| Crystal | System | Functional | Remark | Vertical transition energy for radiative hole capture, initial charge state -1 [eV] | E_opt (vertical), hole photoionization to the valence band from charge 0 [eV] |
|---|---|---|---|---|---|
| monoclinic HfO2 | substitutional C impurity at the O site adjacent to an O-site vacancy, on O bonded to 4 Hf at 2.20 Å on average and O bonded to 3 Hf at 2.08 Å on average, magnetization 0 μB per cell at charge 0 and 1 μB per cell at charge -1 | HISS | the host also self-traps holes; such values missed their lab check | 4.03 | 6.29 |